DFT results

crystal  case  method  remark  result
ferroelectric Pca2_1 Hf₀.₅Zr₀.₅O₂(001) film sandwiched between W(110) electrodes under short-circuit conditions  8 cation planes thick, ordered alloy, bcc W strained to fit the film, abrupt single-domain model, polarization counted from cubic fluorite, polarized from bottom to top, with one O moved from the film's outermost layer into the electrode at the bottom interface, one per 79 Å², neutral cell, planes counted from the interface that the polarization points away from  r2SCAN+rVV10  not checked against measurements  defect-induced band shift relative to the Fermi level in cation plane 1 0.04 eV; defect-induced band shift relative to the Fermi level in cation plane 2 -0.02 eV; defect-induced band shift relative to the Fermi level in cation plane 3 -0.04 eV; defect-induced band shift relative to the Fermi level in cation plane 4 -0.02 eV; defect-induced band shift relative to the Fermi level in cation plane 5 -0.01 eV; defect-induced band shift relative to the Fermi level in cation plane 6 -0.01 eV
individual Au adatom at the Pt(111) B-step with triangular microfacets  -  transition-state theory on r2SCAN+rVV10 with PBEsol's prefactor  this method missed its lab check on barriers; the slab's magnetism may be an artefact  rate per path of hopping along the step's foot (25 °C) 38000 s⁻¹; rate per path of hopping along the step's foot (100 °C) 1.3e+06 s⁻¹; rate per path of hopping along the step's foot (250 °C) 7.2e+07 s⁻¹; rate per path of hopping along the step's foot (400 °C) 6.7e+08 s⁻¹
alpha-aluminium oxide  Ca_Al–Si_Al, charge +1, spin 1/2, about C1 symmetry, nucleus: Al with 6 O at 1.85 to 1.99 Å, 1.87 Å from the atom with the most spin  r2SCAN on HSE06 geometries  -  quadrupole coupling eQVzz/h of ²⁷Al -1.31 MHz; net spin on the atom (in its Voronoi cell) -0.004 electrons
bare hexagonal La₂O₃(0001)  ordered monolayer of the thiol C8H18S (R-SH → RS* + H*, R = octyl, H* on a surface anion), 4.99 × 10¹⁴ molecules/cm², 2 per cell  rev-vdW-DF2  this kind of calculation missed its lab check; includes a rearrangement of the surface  monolayer thickness (from the uncoated surface's top atom to the molecules', not counting H) 11.5 Å